## D022 TiAl3 [I4/mmm]
GGA-PBEsol results
average volume per atom: 15.6 Å³/atom